DFT results

At the HSE06 level, trigonal Li₂ThN₂ in P3̄m1 shows a calculated band gap of 3.26 eV.

According to GW (G₀W₀@r2SCAN), Ba3SSe2 in P-3m1 (+2% biaxial strain in the (11-20) plane, other dimensions held) has a calculated band gap of 3.47 eV.